Simulation summary

Q: What does r2SCAN meta-GGA give for tetragonal SrPd2Al9 (space group #141)?
A: The hyperbolic window width is 0.00 eV and the average interband dielectric loss factor ε″ over the 800–2500 nm band is 64.

Q: What does r2SCAN+U give for monoclinic LiCrGe2O6 (space group #15)?
A: The O 2p orbital occupancy per atom is 5.1 and the oxygen 2p band centre (filled states only, valence band top at zero) is -3.43 eV.

Task: estimate the r2SCAN+rVV10 result for triclinic C4H12BKO12Sr (space group #1).
Answer: avg. Bader vol. (K) 19.6 Å^3, avg. Bader vol. (Sr) 16.4 Å^3, avg. Bader vol. (H) 2.4 Å^3, avg. Bader vol. (B) 1.2 Å^3, avg. Bader vol. (C) 5.5 Å^3 and avg. Bader vol. (O) 16.1 Å^3

Q: What does r2SCAN meta-GGA give for tetragonal Fe3Ru (space group #123)?
A: The interband imaginary permittivity ε″ at 0.5 eV is 64, the interband imaginary permittivity ε″ at 0.75 eV is 57, the interband imaginary permittivity ε″ at 1 eV is 44, the interband imaginary permittivity ε″ at 1.25 eV is 37, the interband imaginary permittivity ε″ at 1.5 eV is 32 and the interband imaginary permittivity ε″ at 2 eV is 26.